rVV10 run on rhombohedral Se2 Te1 in No. 166 finished: computed band gap = 0.00 eV
HSE06 run on monoclinic Ga4 O8 Si1 in No. 12, +4.5% biaxial strain in the (001) plane, other dimensions held finished: computed band gap = 3.74 eV
r2SCAN run on gamma-SrRh2As2, +1.2% uniaxial strain along [001] finished: computed band gap = 0.00 eV
r2SCAN+rVV10 run on tetragonal Cu1 Fe2 Pd3 in No. 123, on the lattice of Fe2Pd3Au finished: computed band gap = 0.00 eV
LDA run on triclinic Ge3 O1 Se5 in No. 1 finished: computed band gap = 0.95 eV
HSEsol run on Na2CuAsS4 in I-42m finished: computed band gap = 2.00 eV
DD-RSH-CAM run on tetragonal ordered MgGe0.5Si0.5N2 in No. 82 finished: computed band gap = 5.65 eV
r2SCAN run on orthorhombic indium monoselenide in No. 58 finished: computed band gap = 1.28 eV [measured: InSe (phase not stated): band gap = 1.2 eV]
r2SCAN run on trigonal Ba3 S9 Sc2 Zr1 in No. 164 finished: computed band gap = 0.00 eV
LDA run on TaAl3 in P63/mmc finished: computed band gap = 0.00 eV [measured: TaAl3 (I4/mmm): band gap = 0 eV (metallic, no gap)]
HSE06 run on monoclinic Hg1 Sc2 Se2 Te2 in No. 5, -1.5% biaxial strain in the (001) plane finished: computed band gap = 1.71 eV
HSEsol run on tetragonal Bi1 In2 Ni4 Sb1 Ti4 in No. 82, -1.5% biaxial strain in the (001) plane finished: computed band gap = 0.57 eV
HSE06 run on monoclinic Ba1 C1 F1 in No. 12, -1.2% biaxial strain in the (001) plane finished: computed band gap = 4.68 eV
EV93 run on orthorhombic As1 Ga2 O8 Ta1 in No. 65, -2.4% biaxial strain in the (010) plane finished: computed band gap = 1.95 eV
HSE06 run on tetragonal La1 Mg1 Pd2 Si1 in No. 119 finished: computed band gap = 0.00 eV
evGW@r2SCAN run on monoclinic C2 Hg1 N2 Se2 in No. 14 finished: computed band gap = 4.91 eV
r2SCAN run on monoclinic Ag1 K1 O2 in No. 12 finished: computed band gap = 1.12 eV
HSEsol run on orthorhombic ordered Cs0.5K0.5S in No. 44, on the lattice of CsRbS2 finished: computed band gap = 2.75 eV
PBE0 run on tetragonal ordered In0.4Al0.6P in No. 119, at 3 GPa finished: computed band gap = 2.69 eV
revM06 run on tetragonal ordered Mg0.5Hg0.5S in No. 115, -3% uniaxial strain along [100] finished: computed band gap = 3.51 eV
evGW0@r2SCAN run on ZrSnO4 in Cmmm, 1 + 1 superlattice finished: computed band gap = 4.26 eV
HSE06 run on ScMg6Y in P4/mmm finished: computed band gap = 0.00 eV
HSE06 run on Mg5ZnO6 in P4/mmm, +2% biaxial strain in the (001) plane finished: computed band gap = 4.67 eV
GW (G0W0@PBE) run on rhombohedral Ba1 Br1 O6 Rb1 Sr1 in No. 160, on the lattice of RbBaSrO6I finished: computed band gap = 2.99 eV